First-principles data

| formula | symmetry | system | theory | distance between the film's outermost nuclei other than H [Å] | shortest distance between two atoms other than H [Å] |
|---|---|---|---|---|---|
| Ge | - | (001) surface, 4.3 Å film, hydrogen-capped | DFT-PBE | 2.780 | 2.467 |
| Si | C2/m | (001) surface, 17.4 Å film, hydrogen-capped | DFT-PBE | 16.53 | 2.332 |
| zincblende Si₀.₅Ge₀.₅ | - | (110) surface, 6.0 Å film, hydrogen-capped | DFT-PBE | 3.893 | 2.405 |
| ordered Sn₀.₅Ge₀.₅ | Pmma | (001) surface, 6.3 Å film, hydrogen-capped | DFT-PBE | 4.388 | 2.578 |